{"formula": "Na₂SrSbH", "sg": "I4/mcm, no. 140", "xc": "HSE", "calculated minimum direct energy gap [eV]": 1.10, "calculated electronic band gap Eg with SOC included [eV]": 0.62}
{"formula": "AuAlO₂", "sg": "R-3m, no. 166", "xc": "r²SCAN", "calculated minimum direct energy gap [eV]": 2.20}
{"formula": "Hg₂SiSe₄", "sg": "I-4, no. 82", "xc": "r²SCAN+rVV10", "calculated minimum direct energy gap [eV]": 1.23}
{"formula": "HoZnBiO", "sg": "P4/nmm", "xc": "HSE", "remark": "4f levels left out", "calculated minimum direct energy gap [eV]": 1.02}
{"formula": "Ba2CdAs2", "sg": "Cmc21", "xc": "HSE", "calculated minimum direct energy gap [eV]": 1.03, "volumetric mass density [g/cm³]": 5.44, "energy above the convex hull of competing phases [meV atom⁻¹]": -75}
{"formula": "Ga2S3", "sg": "R-3m", "experiment": "Ga2S3 (Cc): band gap 3.2 eV", "xc": "HSE", "calculated minimum direct energy gap [eV]": 1.45}
{"formula": "Sr₂SnCl₆", "sg": "P-62m, no. 189", "xc": "HSE", "calculated minimum direct energy gap [eV]": 4.72}
{"formula": "AgZnGaTe₃", "sg": "C222₁, no. 20", "xc": "r²SCAN+rVV10", "calculated minimum direct energy gap [eV]": 0.98}
{"formula": "LiBi(CO₃)₂", "sg": "P2₁/m, no. 11", "xc": "r²SCAN", "calculated minimum direct energy gap [eV]": 3.84}
{"formula": "NaLiZnSe₂", "sg": "Amm2, no. 38", "xc": "r²SCAN", "calculated minimum direct energy gap [eV]": 2.26}
{"formula": "double perovskite barium magnesium tungstate", "xc": "HSE", "calculated minimum direct energy gap [eV]": 4.39}
{"formula": "KLiTiO3", "sg": "Cmcm", "xc": "HSE", "calculated minimum direct energy gap [eV]": 5.37, "volumetric mass density [g/cm³]": 3.12, "energy above the convex hull of competing phases [meV atom⁻¹]": 2}
{"formula": "HgCoO₂", "sg": "P2/m, no. 10", "xc": "r²SCAN+U", "calculated minimum direct energy gap [eV]": 1.40}
{"formula": "GaAsH2Br2", "sg": "C2221", "xc": "HSE", "calculated minimum direct energy gap [eV]": 3.93}
{"formula": "SrMg₅SbAs₃", "sg": "P3m1, no. 156", "xc": "HSE", "calculated minimum direct energy gap [eV]": 1.68}
{"formula": "SmRhO3", "sg": "Pnma", "xc": "HSE", "remark": "4f levels left out", "calculated minimum direct energy gap [eV]": 2.40}
{"formula": "SrSiP2", "sg": "I-42d", "xc": "HSE", "calculated minimum direct energy gap [eV]": 1.82}
{"formula": "NaTa(BO₃)₂", "sg": "R-3, no. 148", "xc": "HSE", "calculated minimum direct energy gap [eV]": 6.05, "volumetric mass density [g/cm³]": 4.78, "energy above the convex hull of competing phases [meV atom⁻¹]": 21}
{"formula": "yavapaiite-type BaGe(PO4)2", "sg": "C2/m", "xc": "r²SCAN", "calculated minimum direct energy gap [eV]": 5.42}
{"formula": "vanadium oxydibromide", "sg": "Immm, no. 71", "xc": "HSE", "calculated minimum direct energy gap [eV]": 1.46}
{"formula": "AgPbF₃", "sg": "R3c, no. 161", "xc": "r²SCAN", "calculated minimum direct energy gap [eV]": 3.45}
{"formula": "NaCaP", "sg": "P4/nmm, no. 129", "xc": "HSE", "calculated minimum direct energy gap [eV]": 2.12}
{"formula": "RbHg2TaF8", "sg": "P-31c", "xc": "HSE", "calculated minimum direct energy gap [eV]": 5.98, "calculated electronic band gap Eg with SOC included [eV]": 5.96, "volumetric mass density [g/cm³]": 4.70, "energy above the convex hull of competing phases [meV atom⁻¹]": 64}
{"formula": "BaAgP", "sg": "P6₃/mmc, no. 194", "xc": "HSE", "calculated minimum direct energy gap [eV]": 1.19}